Computed values

- La3BS6 [Cmc21]: DFT-r2SCAN electronic permittivity 5.89, lowest optical vibration at Γ 58 cm⁻¹, highest vibration at Γ, with the longitudinal shift 587 cm⁻¹, mean frequency of the polar vibrations 156 cm⁻¹
- trigonal ordered KNa0.5Li0.5SO4 [P3, #143]: DFT-r2SCAN electronic permittivity 2.34, lowest optical vibration 53 cm⁻¹, highest vibration at Γ, with the longitudinal shift 1249 cm⁻¹, polar coupling factor 1/ε∞ − 1/ε0 0.342
- beta-PbO: DFT-r2SCAN electronic permittivity 6.21
- rhombohedral Fr1 La1 O2 [R-3m, #166]: DFT-r2SCAN electronic permittivity 4.00, lowest optical vibration 38 cm⁻¹, top vibration frequency 433 cm⁻¹